First-principles data

- Hf2TaTiO8 (C222, orthorhombic): DFT-PBEsol net magnetic moment μ 0.05 Bohr magnetons per atom
- TaCo (Pm-3m), -1% biaxial strain in the (001) plane: hybrid DFT (HSE06) (remark: not the ground state) net magnetic moment μ 0.96 Bohr magnetons per atom
- CrAlF6 (P4/mmm, tetragonal), P4/mmm chemical order, 67% hetero-pairs: LDA+U net magnetic moment μ 0.38 Bohr magnetons per atom
- HfVSe2Te2 (Cm): HSE06+D3(BJ) net magnetic moment μ 0.26 Bohr magnetons per atom
- Sc2MnRuCo4C2 (I4/mmm): SOGGA net magnetic moment μ 0.30 Bohr magnetons per atom
- RhMn (Pm-3m, cubic): DFT (r2SCAN) net magnetic moment μ 2.07 Bohr magnetons per atom
- MnRu4Sn3 (I4/mmm): DFT-PBEsol net magnetic moment μ 0.00 Bohr magnetons per atom
- Co3Ni (P-6m2, hexagonal), under biaxial strain of +0.5% in the (0001) plane: WC net magnetic moment μ 1.38 Bohr magnetons per atom
- Zr3Fe2Ni (I4/mmm, tetragonal): hybrid DFT (HSE06) net magnetic moment μ 0.40 Bohr magnetons per atom
- RhAgP2O8 (C2/m, monoclinic), under biaxial strain of +3% in the (001) plane, other dimensions fixed: DFT-PBEsol net magnetic moment μ 0.00 Bohr magnetons per atom
- CaMnRuSi2 (I-4m2, tetragonal), ↑↑ spin arrangement: DFT-PBEsol net magnetic moment μ 0.45 Bohr magnetons per atom
- PtCo2PdNi4 (Pmmm, orthorhombic), [100] axis strained uniaxially by -1%: DFT-PBEsol net magnetic moment μ 0.88 Bohr magnetons per atom
- CsCl-type CoSi (Pm-3m, cubic), under biaxial strain of -4.5% in the (001) plane: DFT (r2SCAN) net magnetic moment μ 0.30 Bohr magnetons per atom
- SnZrVS6 (P3m1, trigonal): DFT (LDA) net magnetic moment μ 0.11 Bohr magnetons per atom
- Co5Ni (Cmmm), -0.8% uniaxial strain along [100]: DFT (r2SCAN) net magnetic moment μ 1.67 Bohr magnetons per atom
- MnAl (P4/mmm, tetragonal), [110] axis strained uniaxially by +3%: PBEsol+SOC net magnetic moment μ 1.12 Bohr magnetons per atom
- Cu2GaFeO4 (P-6m2, hexagonal), applied [1-100]–[0001] shear of +2.25%: DFT (r2SCAN) net magnetic moment μ 0.62 Bohr magnetons per atom
- Ti5Ag3Ga2 (P3m1, trigonal): DFT-PBEsol net magnetic moment μ 0.06 Bohr magnetons per atom
- Mn2Ir4TlAl (P4/mmm, tetragonal): hybrid DFT (HSE06) (remark: not the ground state) net magnetic moment μ 0.96 Bohr magnetons per atom
- LaFeO3 (Pnma, orthorhombic): hybrid DFT (HSE06) net magnetic moment μ 1.00 Bohr magnetons per atom [expt.: saturation moment per atom 0.0088 μB (orthorhombic perovskite, single crystal, in a saturating field, weak ferromagnetic moment of canted antiferromagnet, bulk)]
- LiCa2RuO6 (I4/m, tetragonal): AM05 net magnetic moment μ 0.07 Bohr magnetons per atom
- YUO4 (P4/mmm, tetragonal), under biaxial strain of +2.4% in the (001) plane, other dimensions fixed: DFT (r2SCAN) net magnetic moment μ 0.17 Bohr magnetons per atom
- Co5B2 (C2/c, monoclinic): DFT (r2SCAN) net magnetic moment μ 0.93 Bohr magnetons per atom
- Cu2CrBr6 (R3), on the lattice of Cu2CrCl6: rev-vdW-DF2+SOC net magnetic moment μ 0.23 Bohr magnetons per atom
- CoPt2Ni8 (C2/m, monoclinic), under biaxial strain of +1% in the (010) plane: DFT-PBEsol net magnetic moment μ 0.69 Bohr magnetons per atom
- SrIrRhO6 (P-31m, trigonal): DFT (r2SCAN) net magnetic moment μ 0.15 Bohr magnetons per atom
- MnPtCu2 (P4/mmm), at 2.5 GPa: DFT-PBEsol net magnetic moment μ 1.12 Bohr magnetons per atom
- LuVNO (P4/mmm, tetragonal), under biaxial strain of +4.5% in the (001) plane, other dimensions fixed: DFT-PBEsol net magnetic moment μ 0.00 Bohr magnetons per atom
- FeCoPd6 (P4/mmm, tetragonal), under 2.5 GPa: DFT (LDA) net magnetic moment μ 0.86 Bohr magnetons per atom
- Ca4FeNi2C5 (C2/m), -3% biaxial strain in the (001) plane: DFT-PBEsol (remark: not the ground state) net magnetic moment μ 0.11 Bohr magnetons per atom
- Mn3WO6 (R-3), -1% uniaxial strain along [11-20]: DFT (LDA) (remark: not the ground state) net magnetic moment μ 1.50 Bohr magnetons per atom
- VPd6In (P4/mmm, tetragonal), under 2.5 GPa: WC net magnetic moment μ 0.06 Bohr magnetons per atom